DFT results

AM05 run on V2Rh3Pt in Cmmm (remark: doubtful: it includes the strain energy of another functional's geometry) finished: formation energy from the elements = -0.4 eV atom⁻¹